the tetragonal ZnSnAs$_{2}$ (110)/tetragonal AlGaAs$_{2}$ (100) [zincblende (110)] heterointerface was studied in r2SCAN+rVV10 (remark: not checked against measurements), where its valence band offset (film relative to the substrate) equals 0.36 eV and its conduction band offset (film relative to the substrate) equals -0.74 eV. the cubic CdTe (110)/monoclinic Ga$_{2}$Se$_{3}$ (010) heterointerface was studied in r2SCAN+rVV10 with HSE06 band edges, where its valence band offset (film relative to the substrate) equals 0.03 eV and its conduction band offset (film relative to the substrate) equals -0.74 eV. Within r2SCAN+rVV10 with HSE06 band edges, the α-Mg$_{3}$Sb$_{2}$ (0001)/monoclinic Zn$_{3}$Mo$_{2}$O$_{9}$ (001) heterointerface is found to have a valence band offset (film relative to the substrate) of 3.83 eV and a conduction band offset (film relative to the substrate) of -0.06 eV. the orthorhombic Sb$_{2}$Se$_{3}$ (100)/trigonal CaMg$_{2}$Sb$_{2}$ (0001) heterointerface was studied in r2SCAN+rVV10 with HSE06 band edges, where its valence band offset (film relative to the substrate) equals -1.30 eV and its conduction band offset (film relative to the substrate) equals -1.13 eV. the triclinic Te$_{3}$SeO$_{8}$ (001)/tetragonal AlInAs$_{2}$ (100) [zincblende (110)] heterointerface was studied in r2SCAN+rVV10 with HSE06 band edges, where its valence band offset (film relative to the substrate) equals -1.84 eV and its conduction band offset (film relative to the substrate) equals 0.68 eV. Within r2SCAN+rVV10 with dielectric-dependent hybrid r2SCAN band edges, the SiC (111)A (F$\bar{4}$3m)/cubic BP (111)B heterointerface, fit 4 (remark: not checked against measurements) is found to have a valence band offset (film relative to the substrate) of -1.33 eV and a conduction band offset (film relative to the substrate) of -0.73 eV. Within r2SCAN+rVV10 with HSE06 band edges, the orthorhombic InGaN$_{2}$ (110) [wurtzite (10-10)]/tetragonal PtS (101) heterointerface is found to have a valence band offset (film relative to the substrate) of -0.62 eV and a conduction band offset (film relative to the substrate) of -0.59 eV. Within HSE06, the perovskite CaSnO$_{3}$ (001)/cubic BaSnO$_{3}$ (110) heterointerface (remark: this method missed its lab check) is found to have a valence band offset (film relative to the substrate) of -0.02 eV and a conduction band offset (film relative to the substrate) of 1.60 eV. Within r2SCAN+rVV10 with HSE06 band edges, the tetragonal Cu$_{2}$CdSnS$_{4}$ (001)/tetragonal AlInP$_{2}$ (001) [zincblende (100)] heterointerface is found to have a valence band offset (film relative to the substrate) of -0.68 eV and a conduction band offset (film relative to the substrate) of -1.79 eV. Within r2SCAN+rVV10 with HSE06 band edges, the trigonal MgCl$_{2}$ (0001)/hexagonal WSe$_{2}$ (0001) heterointerface is found to have a valence band offset (film relative to the substrate) of -3.89 eV and a conduction band offset (film relative to the substrate) of 1.69 eV. the hexagonal MoSe$_{2}$ (0001)/rhombohedral BaSiF$_{6}$ (11$\bar{2}$0) heterointerface was studied in r2SCAN+rVV10 with HSE06 band edges, where its valence band offset (film relative to the substrate) equals 5.11 eV and its conduction band offset (film relative to the substrate) equals -3.80 eV. Within r2SCAN+rVV10 with HSE06 band edges, P63mc InN(11-20) on I-42d AgAlS2(101) is found to have a valence band offset (film relative to the substrate) of 0.29 eV and a conduction band offset (film relative to the substrate) of -2.22 eV. P3221 CaIr2P2(10-10) on F-43m CdTe(110) was studied in r2SCAN+rVV10 with HSE06 band edges, where its valence band offset (film relative to the substrate) equals 1.08 eV and its conduction band offset (film relative to the substrate) equals 0.46 eV. Within r2SCAN+rVV10 with HSE06 band edges, the half-Heusler NbFeSb (110)/tetragonal AlInAs$_{2}$ (100) [zincblende (110)] heterointerface is found to have a valence band offset (film relative to the substrate) of 0.66 eV and a conduction band offset (film relative to the substrate) of 0.51 eV. Experiment gives the interface of MgO with InN a valence band offset of 1.59 eV (in size, MgO(111) on InN, photoemission) and a conduction band offset of 5.54 eV (in size, MgO(111) on InN, photoemission). Within r2SCAN+rVV10 with HSE06 band edges, the rock-salt MgO (100)/hexagonal InN (11$\bar{2}$0) heterointerface (remark: this method missed its lab check) is found to have a valence band offset (film relative to the substrate) of -0.94 eV and a conduction band offset (film relative to the substrate) of 5.07 eV. Within r2SCAN+rVV10 with HSE06 band edges, the cubic SrTe (100)/tetragonal InGaSb$_{2}$ (100) [zincblende (110)] heterointerface is found to have a valence band offset (film relative to the substrate) of -0.79 eV and a conduction band offset (film relative to the substrate) of 1.29 eV. Within r2SCAN+rVV10 with HSE06 band edges, the rhombohedral Fe$_{2}$O$_{3}$ (0001)/α-Cr$_{2}$O$_{3}$ (0001) heterointerface is found to have a valence band offset (film relative to the substrate) of -0.36 eV and a conduction band offset (film relative to the substrate) of -1.46 eV. When the interface of Ge with InP is measured, the valence band offset is 0.64 eV (in size, (110) face, amorphous Ge overlayer, photoemission). the cubic InP (110)/cubic Ge (110) heterointerface was studied in r2SCAN+rVV10, where its valence band offset (film relative to the substrate) equals -0.81 eV. the rhombohedral IrF$_{3}$ (10$\bar{1}$4)/cubic BaSnO$_{3}$ (110) heterointerface was studied in r2SCAN+rVV10 with HSE06 band edges, where its valence band offset (film relative to the substrate) equals 1.79 eV and its conduction band offset (film relative to the substrate) equals 2.44 eV. the cubic AlSb (110)/tetragonal CdSnAs$_{2}$ (110) heterointerface, fit 4 was studied in r2SCAN+rVV10 with dielectric-dependent hybrid r2SCAN band edges (remark: this method missed its lab check), where its valence band offset (film relative to the substrate) equals 0.13 eV and its conduction band offset (film relative to the substrate) equals 1.62 eV. Within HSE06, the chalcopyrite CuInTe$_{2}$ (001)/cubic CdSe (100) heterointerface, fit 2 (remark: not checked against measurements) is found to have a valence band offset (film relative to the substrate) of 1.28 eV and a conduction band offset (film relative to the substrate) of 0.72 eV. P-4m2 InGaP2(100) [zincblende (110)] on P-4m2 InGaAs2(112) [zincblende (110)], fit 3 was studied in r2SCAN+rVV10 (remark: not checked against measurements), where its valence band offset (film relative to the substrate) equals -0.44 eV and its conduction band offset (film relative to the substrate) equals 0.71 eV. the tetragonal CuInS$_{2}$ (101)/tetragonal CuAlSe$_{2}$ (101) heterointerface, fit 3 was studied in r2SCAN+rVV10 (remark: this method missed its lab check), where its valence band offset (film relative to the substrate) equals 0.31 eV and its conduction band offset (film relative to the substrate) equals -0.86 eV. the hexagonal WS$_{2}$ (0001)/tetragonal PtS (112) heterointerface was studied in r2SCAN+rVV10 with HSE06 band edges, where its valence band offset (film relative to the substrate) equals 0.42 eV and its conduction band offset (film relative to the substrate) equals 0.35 eV.